Pb4C3Ge (space group P-4m2), neutral C-on-Pb antisite (next to 2 C), 32-atom cell, from the pure elements by rev-vdW-DF2 (remark: doubtful: it includes the strain energy of another functional's geometry) → formation energy E_f -2.07 eV
A15 niobium-germanium, Nb_Ge[0] defect, 32-atom supercell, Ge-rich conditions by SevenNet-0 (machine-learned potential) → formation energy E_f 2.30 eV
marcasite-type ruthenium diantimonide, V_Sb[0] defect, 24-atom supercell, Sb-rich conditions by r2SCAN meta-GGA → formation energy E_f 3.29 eV
AlB2N2P (space group Imm2, no. 44), V_N[0] defect (next to 4 B), vs. pure elements, 30 atoms/cell by DFT (PBEsol) → formation energy E_f 4.16 eV
YSc2InN4 (space group I-4m2, no. 119), V_N[0] defect (next to 1 In, 3 Sc and 2 Y), vs. pure elements, 32 atoms/cell by DFT (PBE) → formation energy E_f 2.77 eV
Li2CSe3 (space group P63/mcm), neutral Se vacancy, 36-atom cell, from the pure elements by r2SCAN meta-GGA (remark: doubtful: it includes the strain energy of another functional's geometry) → formation energy E_f 0.06 eV
TaPt3S2Se6 (space group Pm, no. 6), V_S[0] defect (next to 3 Pt), vs. pure elements, 36 atoms/cell by optB88-vdW (remark: doubtful: it includes the strain energy of another functional's geometry) → formation energy E_f 1.95 eV
GeSi3C3Sn (space group R3m, no. 160), H_i[0] defect, vs. pure elements, 32 atoms/cell by PET-OMat-S (machine-learned potential) → formation energy E_f 0.84 eV
Al12P9Sb2As (space group Cm), neutral P-on-Al antisite (site 8 of 8), 24-atom cell, from the pure elements by WC (remark: doubtful: it includes the strain energy of another functional's geometry) → formation energy E_f 2.86 eV
WSeTe, V_Te[0] defect in a sheet, vs. pure elements, 36 atoms/cell by PET-OMAD-S (machine-learned potential) → formation energy E_f 1.96 eV
molybdenum diboride (space group P6_3/mmc, no. 194), V_B[0] defect (site 3 of 3), 48-atom supercell, Mo-rich conditions by PET-MAD-S 1.6 (machine-learned potential) → formation energy E_f -0.04 eV
CoNiAl2 (space group P2_1, no. 4), Ni_Co[0] defect, vs. pure elements, 32 atoms/cell by DFT (PBEsol) → formation energy E_f -0.41 eV